Q: What does optB88-vdW give for Tl2HgSnTe4(100) surface (space group I-42m, #121) (4.2 Å thick film)?
A: The ionization energy is 5.1 eV.